Calculated properties

When the reaction Ru(CH3)Cp(CO)2* → Ru(CH3)(CO)2* + (Cp)* on Ru(0001) is calculated with rev-vdW-DF2 (remark: it probably has a faster way to split; DFT didn't follow the whole path), the stretched Ru-C bond length in the TS geometry (bond breaking) is 2.17 Å, the ν_imag of the transition state (magnitude, slab frozen) is 60 cm⁻¹, the total net Bader charge of the adsorbed species in the TS geometry is -0.79 e and the ZPE correction to the forward barrier is -0.08 eV.